Calculated properties

DFT (r2SCAN) gives AlAuPtRu (Pmmm) (at 9 GPa) a density of states within about 0.2 eV of the Fermi level of 0.759 states/eV per atom and a mean Fermi velocity of 4.206 10⁵ m/s.